Simulation summary

We ran HSE06 ΔSCF on r²SCAN+rVV10 geometries on an N atom (bonded to 2 C and In; accepting an H bond from O; one of 3 alike) of intact adsorbed In(NMe2)3 on hydroxylated α-Al₂O₃(0001) slab carrying 15.3 bridging OH groups per square nanometer of surface (coverage 0.73 per nm²) (remark: not checked against measurements) and found that its core-level N 1s binding-energy shift (relative to N bonded to 2 C and In in gaseous In(NMe2)3) is -0.93 eV.
When the reaction SiH3CH3* → SiH2CH3* + H* on Si-terminated IrSi(011) (axes b < a < c) precovered with 2.5 CH2CHCH2 per nm² (1.57 nm² cell) is calculated with harmonic transition-state theory on optB88-vdW//rev-vdW-DF2 (remark: the same calculation in rev-vdW-DF2 missed its lab check on clean surfaces' barriers), the log10 of the forward rate constant in s⁻¹ (200 °C) is 7.9, the log10 of the forward rate constant in s⁻¹ (300 °C) is 8.5, the log10 of the forward rate constant in s⁻¹ (400 °C) is 8.9 and the log10 of the backward rate constant in s⁻¹ (300 °C, per site at unit coverages) is -4.7.
When the aqueous cleavage of the Si-N bond of Si(CH3)3-NHSiH3 (a cluster model of SiCN) by water (helped by NH3) (3 further explicit waters, etchant at 1 mol/L, associative path) is calculated with LC-ωPBE-D3(BJ)/SMD//B3LYP-D4 (remark: this method missed its lab check), the Gibbs energy of the reactant complex relative to the separated reactants (25 °C) is 27.8 kJ/mol, the Gibbs energy of the first transition state relative to the separated reactants (Si-O forms, 25 °C) is 115.8 kJ/mol, the Gibbs energy of the intermediate relative to the separated reactants (adduct, 25 °C) is 110.1 kJ/mol and the Gibbs energy of the product complex relative to the separated reactants (25 °C) is -6.1 kJ/mol.
When InAlP₂:Cd (P-4m2, [Cd] = 3.4×10²⁰ cm⁻³, 3.12% of Al sites) (ordered alloy, periodic array of neutral dopants, at the undoped r2SCAN lattice, no spin-orbit coupling) is calculated with TASK on r²SCAN geometries (remark: not checked against measurements), the number of free holes per dopant is 1.
We ran PBE0-D3(BJ)//ωB97X-D3(BJ) on gaseous Mo(NH3) (name: amminemolybdenum) (remark: not checked against measurements; a ground state's spin is unsure) and found that its adiabatic electron affinity (the anion is in loosely held pieces) is 0.34 eV.
We ran HISS on P on C's site next to P on Si's site in 4H-SiC [P63mc] (on the hexagonal site of C and the quasi-cubic site of Si, net spin 1 μB at charge +1 and 0 μB at charge 0) (remark: one charge is never the lowest (negative U); such barriers missed their lab check, and real ones can be far lower) and found that its Marcus capture barrier (electron capture at charge +1) is 0.00 eV and its Marcus capture barrier (hole capture at charge 0) is 1.24 eV.
When a free-standing 0.2 nm thick (11-20) film of Cu2Al3 [P-3m1] (1 atomic layer, 300 K, current along [1-100]) is calculated with RPBE on rescaled r²SCAN geometries (remark: not checked against measurements), the ballistic conductance per width (Fermi level shifted by -0.2 eV) is 3.06 G₀/nm, the ballistic conductance per width (Fermi level shifted by -0.1 eV) is 2.74 G₀/nm, the ballistic conductance per width (Fermi level shifted by +0.1 eV) is 2.22 G₀/nm and the ballistic conductance per width (Fermi level shifted by +0.2 eV) is 1.96 G₀/nm.
When a surface Si atom (bonded to 3 Si, and to Cl of the adsorbate; 0.3 Å below the adsorbate-free surface's top heavy atom; one of 3 alike) beside reacted MoCl5 (split into Cl3Mo (on Si) and 2 × Cl (on Si)) on unpassivated silicon (100) in the p(2×2) tilted-dimer structure (coverage 0.85 per nm²) is calculated with r²SCAN ΔSCF on r²SCAN+rVV10 geometries (remark: its lab check passed, but had no case like this; other products may be lower), the core-level Si 2p3/2 binding energy (from the vacuum level of the adsorbate-free surface, calibrated to one measured line) is 105.15 eV, the core-level Si 2p3/2 binding-energy shift (relative to the substrate's own line) is 0.90 eV, the initial-state part of the Si 2p3/2 shift (relative to the substrate's own line) is 0.69 eV and the final-state (screening) part of the Si 2p3/2 shift (relative to the substrate's own line) is 0.21 eV.
We ran r²SCAN on HSE06 geometries on the point defect Mg_Hf in o-hafnium oxide [Pca2₁] (charge -1, spin 1/2, about C1 symmetry, nucleus: Hf with 7 O at 2.02 to 2.24 Å, 2.24 Å from the atom with the most spin) (remark: this charge is never the stable one; the electron may be partly the host's own; the isotropic part lacks core polarization) and found that its isotropic ¹⁷⁷Hf hyperfine coupling a is -15.8 MHz and its axial ¹⁷⁷Hf hyperfine coupling b (A∥ = a + 2b) is 0.27 MHz.
When the reaction Ir(MeCp)(chd)(g) + 6 NH3(g) → Ir(s) + C6H6(g) + 6 HCN(g) + 21/2 H2(g) (chd: 1,3-cyclohexadiene) is calculated with optB88-vdW//rev-vdW-DF2 (remark: this method missed its lab check, putting depositions too far uphill), the electronic reaction energy is 11.27 eV, the reaction free energy with each gas at 1 bar (200 °C) is 2.09 eV, the reaction free energy with each gas at 1 bar (300 °C) is 0.68 eV and the reaction free energy with each gas at 1 bar (400 °C) is -0.75 eV.
We ran r²SCAN on Sn at the coincidence interface of Rh(111) with Ta-terminated WC-type TaN(0001) (one solute atom per 1.00 nm², matched at 16:13 surface cells, rotated by 13.9°, TaN strained by 1.5% and 1.5%) (remark: not checked against measurements; an idealized interface, with no sites tried inside the TaN; the host has moments that may be an artifact; the conductor would break within itself first) and found that its free-surface segregation energy from a substitutional site in bulk Rh (negative if bound) (solute on the TaN fracture surface) is -0.52 eV.
When an ordered monolayer of the thiol C8H18S (R-SH → RS* + H*, R = octyl, H* on a surface anion) on bare tetragonal SrTiO3(001), SrO-ended (3.3 molecules per nm², 1 per cell) is calculated with rev-vdW-DF2 (remark: not checked against measurements), the reaction energy per molecule (from the uncoated surface and the gas, negative if favourable) is -1.88 eV and the reaction energy per area (from the uncoated surface and the gas, negative if favourable) is -6.2 eV/nm².
We ran DD-PBE0 on HSE06 geometries on C_N-Si_Al in w-aluminum nitride (charge +1, spin 1/2, about Cs symmetry, nucleus: N with 4 Al at 1.87 to 1.93 Å, 3.07 Å from the atom with the most spin) and found that its isotropic ¹⁴N hyperfine coupling a is 6.61 MHz, its axial ¹⁴N hyperfine coupling b (A∥ = a + 2b) is 3.62 MHz, its quadrupole coupling eQVzz/h of ¹⁴N is 0.52 MHz and its net spin on the atom (in its Voronoi cell) is 0.066 electrons.
When an O atom (bonded to 1 Al at 1.84 Å and 3 W at 2.10 to 2.21 Å; 3.3 Å from the defect's centre; 1.3 Å outside the electrode's outer plane) at an O vacancy (1.4 Å outside the electrode's outer plane) in a stack of amorphous Al₂O₃ film with W(110) top and bottom electrodes and 6.2 × 10¹⁴ cm⁻² of extra oxygen is calculated with PBEsol ΔSCF on r²SCAN geometries (remark: atoms' shifts narrowly missed their lab check; one small model of the interface; the stack has a lower, rebuilt form; the shift's zero is unsure by a few tenths of an eV), the core-level O 1s binding-energy shift (relative to the mean line 3 to 5.5 Å from the metal in the amorphous Al2O3 without the defect) is -0.45 eV, the initial-state part of the O 1s shift (relative to the mean line 3 to 5.5 Å from the metal in the amorphous Al2O3 without the defect) is 1.07 eV and the final-state (screening) part of the O 1s shift (relative to the mean line 3 to 5.5 Å from the metal in the amorphous Al2O3 without the defect) is -1.52 eV.
When Ca/Sn co-substituted wurtzite AlN with cation-site fractions of 25% Ca and 25% Sn (stress-free, one quasi-random Al24Ca12Sn12N48 cell) is calculated with LDA (remark: the same calculation in r2SCAN+rVV10 missed its lab check; the gap is narrow, which makes responses unsure), the optical permittivity perpendicular to c is 5.79 and the optical permittivity along c is 6.07.
When the reaction CH3OH* → CH3O* + H* on Rh(211) precovered with 1.7 acac per nm² (1.78 nm² cell, acac: acetylacetonate) is calculated with rev-vdW-DF2 (remark: this method missed its lab check on clean surfaces' barriers; the barrier may be too high, as the path starts above the reactants' lowest state; any barrier to entering the layer is left out), the energy of the transition state relative to the gas-phase reactant is -0.23 eV.
When a Hf atom (in C4H13HfN2O; bonded to 2 N and O, and to 2 O of the surface) of the adsorbed product of the step O-Hf(NMe2)3* + H2O → O-Hf(NMe2)2(OH)* + HNMe2 (earlier: Hf(NMe2)4 binds at O-H and loses NMe2 as HNMe2) on hydroxylated monoclinic ZrO2(-111), with 4.5 bridging OH per nm² (coverage 0.75 per nm²) is calculated with HSE06 ΔSCF on r²SCAN+rVV10 geometries (remark: not checked against measurements; the product may have lower forms; less sure for a transition metal in a compound), the core-level Hf 4f7/2 binding-energy shift (relative to Hf bonded to 4 N in gaseous Hf(NMe2)4) is 0.15 eV.
We ran RPBE on r²SCAN geometries on Fe migration by the vacancy mechanism in TaN [P-6m2] (on N's site, paired with a vacancy of N) (remark: not checked against measurements; a lower path may be missing; activation energies built on it missed their lab check) and found that its migration barrier (within the (001) plane) is 3.82 eV, its upper bound on the migration barrier (in all three dimensions) is 5.70 eV and its top of the highest hop in which the guest moves (above the lowest guest-vacancy pair) is 2.47 eV.
When Mn on Ga's site next to a vacancy of N in wurtzite GaN [P63mc] (charge +3, spin 2, about Cs symmetry, nucleus: Ga with 4 N at 1.92 to 1.99 Å, 3.13 Å from the atom with the most spin, mean of 2 alike) is calculated with HSE (remark: the isotropic part lacks core polarization), the principal ⁶⁹Ga hyperfine value (smallest in size) is 8.48 MHz, the principal ⁶⁹Ga hyperfine value (middle in size) is 8.95 MHz and the principal ⁶⁹Ga hyperfine value (largest in size) is 10.7 MHz.
When silicon nitride [P31c] (α-Si3N4-type structure, in shear on (0001) along [-12-10], other stresses relaxed) is calculated with GGA-PBEsol (remark: the same calculation in r2SCAN missed its lab check; the indices depend on the axes' setting, which may be turned 180° about c from the usual one; the crystal gives way abruptly), the ideal shear strength (first peak of the true stress) is 30.2 GPa.
We ran binary-encounter-Bethe (BEB) theory on G0W0 levels//ωB97X-D3(BJ) on gaseous PCl (name: phosphorus monochloride) (remark: not checked against measurements) and found that its electron-impact ionization rate coefficient (Maxwellian electrons, kT = 2 eV) is 2.7e-16 m³/s, its electron-impact ionization rate coefficient (Maxwellian electrons, kT = 3 eV) is 2e-15 m³/s, its electron-impact ionization rate coefficient (Maxwellian electrons, kT = 5 eV) is 1.2e-14 m³/s and its electron-impact ionization rate coefficient (Maxwellian electrons, kT = 10 eV) is 5.7e-14 m³/s.
When an In atom (with a share of the trapped electrons; neighbours O at 2.14, 2.18 and 2.23 Å; nearest metal Ga at 2.65 Å; 2.83 Å from the defect) at interstitial H (charge -1; as a hydroxyl; nearest metals Zn at 2.6 Å, Zn at 2.6 Å, Zn at 2.6 Å, Ga at 2.7 Å and Zn at 2.7 Å) in amorphous InGaZnO_x (In/Ga/Zn molar ratio 1/3/6) is calculated with r²SCAN (remark: a learned potential made the glass; metals trap two of the electrons, and in HSE06 such forms are almost never as stable as charge +1; includes a lasting rearrangement of the glass), the gain of s electrons in the atom's sphere (relative to the same atom without the defect) is 0.22.
When an O atom (bonded to 1 H at 0.97 Å and 3 Ga at 1.92 to 2.21 Å; bonded to the added H; 5.8 Å into the β-Ga2O3 from the interface) at an O vacancy with added 2 H (charge +2; 2.4 Å into the β-Ga2O3 from the interface) in a stack of amorphous Al2O3 on β-Ga2O3(-201) is calculated with HSE06 ΔSCF (remark: atoms' shifts narrowly missed their lab check; one small model of the interface; the glass has partly ordered), the core-level O 1s binding-energy shift (relative to the same atom without the defect) is 2.86 eV.
When Nb_Sn-v_Sn in rutile tin dioxide [P4₂/mnm] (charge -2, spin 1/2, about C1 symmetry) is calculated with DD-PBE0 on HSE06 geometries, the net spin on all the Nb atoms is 0.00 electrons, the net spin on all the O atoms is 1.01 electrons and the net spin on all the Sn atoms is -0.01 electrons.
When an O atom (bonded to 1 Ga and 3 Zn; 2.73 Å from the defect) at interstitial H (charge +1; as a hydroxyl; nearest metals Ga at 2.4 Å, Zn at 2.5 Å, Zn at 2.6 Å, Zn at 2.8 Å and Ga at 2.9 Å) in gallium zinc oxide (amorphous, 1 Ga per 2 Zn) is calculated with LAK on r²SCAN geometries (remark: such values missed their lab check; a learned potential made the glass; includes a lasting rearrangement of the glass), the quadrupole coupling C_Q of ¹⁷O is -3.13 MHz.
We ran harmonic transition-state theory on r²SCAN+rVV10//rev-vdW-DF2 on the AlH(CH₃)₂I* → AlH(CH₃)₂* + I* step on the (101) face of Al/Cu-terminated θ-CuAl₂ (remark: the same calculation in rev-vdW-DF2 missed its lab check on barriers; the barrier may be far too high, as the path may not begin at the reactant's lowest pose) and found that its log10 of the backward rate constant in s⁻¹ (300 °C, per site at unit coverages) is 7.7.
We ran HSE06-D3//r²SCAN+rVV10 on dicobalt hexacarbonyl tert-butylacetylene adsorbed on bare hexagonal La2O3(0001) (coverage 0.83 per nm², intact) (remark: not checked against measurements) and found that its adsorption energy (negative if bound) is -2.14 eV.
We ran GGA-PBEsol on the band of the rock of CH2 bonded to C and O (the highest in wavenumber of 3 such; one mode per cell) at the reacting site after the step O-HfCl3* + glycol → O-HfCl2(OCH2CH2OH)* + HCl (earlier: HfCl4 binds at O-H and loses Cl as HCl) on low-cristobalite SiO₂(101) (single-silanol coverage: 4.9 nm⁻²) (1.6 nm² cell) (remark: not checked against measurements; another conformer than in r2SCAN+rVV10; the product may have lower forms; rough, from few k-points) and found that its infrared intensity (per cell, summed over both in-plane directions) is 130 km/mol.
We ran r²SCAN+rVV10 on a polar Pca2_1 Hf₀.₅Zr₀.₅O₂(001) slab between the (110) faces of two tungsten electrodes shorted together (8 cation planes thick, ordered alloy, bcc W strained to fit the film, abrupt single-domain model, polarization counted from cubic fluorite, with Ti in place of the metal of the electrode's first plane at its top interface, polarized toward the top interface) (remark: the same calculation in HSE06 missed its lab check; a band edge is near the Fermi level in r2SCAN+rVV10, so carriers may spill into the film; electrons in the film probably pin an interface's barrier) and found that its electron barrier (interface that the polarization points away from) is 1.36 eV, its electron barrier (interface that the polarization points toward) is 0.27 eV, its hole barrier (interface that the polarization points away from) is 3.23 eV and its hole barrier (interface that the polarization points toward) is 4.31 eV.
We ran PBEsol at r²SCAN's lattice on Ga on Zn's site next to Na on Zn's site in wurtzite ZnO [P63mc] (charge 0, C1 symmetry, local vibrational mode: the 2nd highest of 3 found about its light atoms, mostly of atoms other than the defect's Na) (remark: its lab check passed, but had no case like this; the defect has a further local mode, which wasn't calculated; may lie within the host's longitudinal optical band) and found that its harmonic wavenumber is 578 cm-1.
When the reaction Ge-S + NH3 → Ge-NH2 + H-S of one molecule with one Ge-S bond in a-GeS₂ (at one 2.42 Å bond picked for a low product, with the attacked Ge bonded to 2 S, and the leaving S to 2 Ge at an angle of 89° to the bond) is calculated with rev-vdW-DF2 on r²SCAN+rVV10 geometries (remark: barely checked against measurements; a learned potential made the glass; probably about 0.2 eV too low, to judge by coupled cluster on molecules; the highest of 2 saddles; includes a lasting rearrangement of the glass), the transition-state energy (relative to the free gas and the empty glass) is 0.44 eV.
We ran HISS on an O vacancy near the interface of orthorhombic Hf0.5Zr0.5O2(100) on amorphous Al2O3 (5.1 Å into the amorphous Al2O3 from interface 1, total charge +1, reaction: H in the O vacancy → the vacancy + H on a nearby anion) (remark: one path at one site in one model; an end point may not be fully relaxed; not checked against measurements) and found that its forward barrier is 3.36 eV, its reverse barrier is 0.29 eV and its reaction energy (final less initial state) is 3.07 eV.